First-principles data

When FeAu₂F₈ (P2₁/c) is calculated with PBE+U, the computed gap between filled and empty bands at the mesh's k-points, which can be wider than the band gap (0 if under 0.1 eV) is 0.96 eV.